crystal & symmetry & case & functional & remark & result \\
\hline
MgTl$_2$Se$_4$ & #111 & - & SCAN & doubtful: it includes the strain energy of another functional's geometry & enthalpy of formation -0.54 eV per atom \\
InP$_3$N$_4$ & #8 & - & AM05 & - & D(E) averaged from about 0.2 eV below to about 0.2 eV above E$_F$ 0.235 states/eV per atom \\
B2 scandium arsenide & - & - & rSCAN & doubtful & average electron speed at the Fermi level 3.084 10⁵ m/s \\
FeCoAl$_2$ & #123 & - & PBEsol+SOC & - & magnetic moment per atom 0.12 μB per atom \\
CuZn$_2$Ge & #194 & - & MACE-MPA-0 (machine-learned potential) & - & volume 15.6 A^3/atom \\
ordered SnS$_{0.25}$Se$_{0.5}$Te$_{0.25}$ & #119 & - & DFT (PBEsol) & - & enthalpy of formation -0.37 eV per atom \\
LiCuAg$_3$Zn$_4$ & #44 & - & HISS & - & theoretical E$_g$ 0.00 eV \\
P$_2$S$_2$Se & #166 & - & PET-OMat-S+D3(BJ) (machine-learned potential) & without LO-TO splitting & highest phonon wavenumber at q = 0 (without LO–TO splitting) 385 cm-1 \\
TiCr$_2$Ag$_9$ & #123 & - & DFT (r2SCAN) & - & v$_t$ (polycrystal) 1.636 km s⁻¹; Debye temperature from elastic wave velocities 212.8 K \\
Ru$_3$CoAgAl$_4$ & #42 & - & DFT (r2SCAN) & - & maximum distance from Co to its first-shell neighbors 3.100 Å \\
copper iron sulfide & #82 & uniaxially strained by +1.5% along [001] & DFT (PBEsol) & - & magnetic moment per atom 0.00 μB per atom \\
La$_2$CdPtO$_6$ & #148 & uniaxially strained by -2.4% along [1$\bar{1}$00] & hybrid DFT (HSE06) & - & c-axis length 13.94 Å; D$_{calc}$ 8.243 g/cm3; ⟨d$_{NN}$⟩ 2.101 Å; shortest La–neighbor distance in the first coordination shell 2.358 Å; maximum distance from La to its first-shell neighbors 2.823 Å; average lateral strain 1.197 % \\